Calculated properties

Q: What does PBEsol on HSE06 geometries give for the Nb<sub>Hf</sub>–Zr<sub>Hf</sub> center in monoclinic HfO<sub>2</sub> (charge 0, spin 1/2, about C1 symmetry, nucleus: Nb with 7 O at 2.00 to 2.26 Å, part of the defect and with the most spin) (remark: transition-metal guests' couplings missed their lab check; much of the isotropic part may be the PAW potential's error; the PAW potential put a test molecule's isotropic part far off; the orbital term is left out, and may be large)?
A: The isotropic ⁹³Nb hyperfine coupling a is -135 MHz.